| compound | space group | system | functional | remark | result | measured |
|---|---|---|---|---|---|---|
| ordered CdSn₀.₅Ge₀.₅P₂ | I4̄ | +3.6% biaxial strain in the (100) plane | DFT-LDA | - | V/N 23.6 Å³/atom | - |
| SrV₂O₆ | C2/m | - | r²SCAN+D3(BJ)-ATM | - | static k value 22.6 | - |
| ordered Zn₀.₇₅Cd₀.₂₅S | Amm2 | - | SevenNet-l3i5 (machine-learned potential) | - | V/N 22.7 Å³/atom | - |
| Ti₂Au₃ | P4/nmm | - | DFT-LDA | - | density of states within about 0.2 eV of the Fermi energy 0.656 states/eV per atom; spin polarisation near the Fermi level 9.49 %; largest atomic spin magnetic moment 0.155 Bohr magnetons | - |
| ordered In₀.₂Ga₀.₈N | I4̄m2 | - | r²SCAN | - | ΔE_f -0.50 eV per atom | - |
| SnC₂O₄ | C2/c | - | DFT-LDA | - | theoretical minimum vertical band gap 2.369 eV | - |
| ordered Ir₃Si₀.₅Ge₀.₅ | I4̄2m | - | PET-MAD-S 1.6 (machine-learned potential) | - | lowest zone-center optical phonon frequency (negative if imaginary) 45.23 1/cm | - |
| cubic SrTiO3 | Pm-3m | - | GGA-PBEsol | - | average ε_∞ 6.361; static refractive index n(0) averaged over directions 2.522; birefringence Δn (n_e − n_o) 0.000 | electronic permittivity 5.2 (perovskite), refractive index 2.41 (visible light); SrTiO3 (phase not stated): size of the birefringence 0.001 (single crystal, 99% 18O-substituted, ferroelectric, approximate low-temperature maximum, zero field, rotating analyzer) |
| graphite (C) | P6₃/mmc | - | rVV10 | doubtful: the differences between the cells may be largely numerical noise or rounding; without LO-TO splitting | highest phonon wavenumber at q = 0 (without LO–TO splitting) 1560 1/cm | highest zone-centre phonon 1588 cm⁻¹ (hexagonal graphite, 298 K, E1u mode, infrared-active, infrared reflectance) |
| HfTa₂ | P6̄m2 | - | vdW-DF3-opt1 | - | density of states within about 0.2 eV of the Fermi energy 1.136 states/eV per atom; mean Fermi speed 3.606 10⁵ m/s | - |
| ordered Mg₀.₂Cd₀.₈S₀.₆Te₀.₄ | R3m | - | r²SCAN | - | lowest zone-center optical phonon frequency (negative if imaginary) 22.99 1/cm | - |
| AlGa3P4 | P3m1 | +1.8% shear strain between [0001] and [1-100] | r²SCAN | - | lowest zone-center optical phonon frequency (negative if imaginary) 67.33 1/cm | - |
| wurtzite CdS | P63mc | -1.5% uniaxial strain along [1-100] | PET-OMat-S (machine-learned potential) | - | E_strained − E_unstrained 0.874 meV/atom; uniaxial stress (tension positive) -0.708 GPa | - |
| Be3Hg2ZnSe6 | P3m1 | - | GGA-PBEsol | - | V/N 21.4 Å³/atom | - |
| Hf₄SnPbAs₆ | I4̄2m | +1.6% biaxial strain in the (100) plane | r²SCAN | - | V/N 21.0 Å³/atom | - |
| cubic BaMoO₃ | - | +1% uniaxial strain along [001], other dimensions held | HSE12s | - | lowest zone-center optical phonon frequency (negative if imaginary) 145.6 1/cm | - |
| damiaoite (PtIn₂) | - | -2.4% biaxial strain in the (111) plane | r²SCAN | - | density of states within about 0.2 eV of the Fermi energy 0.361 states/eV per atom; mean Fermi speed 11.76 10⁵ m/s; E_strained − E_unstrained 11.61 meV/atom; average in-plane normal stress (+ tensile, − compressive) -3.363 GPa | - |
| SnPtGe | F4̄3m | - | HSE | - | ΔE_f -0.42 eV per atom | - |
| Hf₄CoAg | P4/mmm | - | r²SCAN+rVV10 | - | density of states within about 0.2 eV of the Fermi energy 0.577 states/eV per atom; spin polarisation near the Fermi level -2.30 %; largest atomic spin magnetic moment 1.377 Bohr magnetons | - |
| YScAg₄ | C2/m | +1.5% biaxial strain in the (010) plane, other dimensions held | r²SCAN | - | lowest zone-center optical phonon frequency (negative if imaginary) 72.10 1/cm | - |
| PtAu2Cu9 | P-3m1 | - | r²SCAN | - | theoretical band gap 0.00 eV | - |
| Ba2AuCuP2 | P-6m2 | - | PET-OMat-S (machine-learned potential) | - | lowest zone-center optical phonon frequency (negative if imaginary) 63.97 1/cm | - |
| SiSe₂ | I4̄2d | on the lattice of GeSe2 | GGA-PBEsol | - | CBM effective mass 0.50 m₀ | - |
| ordered Rb₀.₅Li₀.₅Br | R3̄m | - | GGA-PBEsol | - | ΔE_f -1.70 eV per atom | - |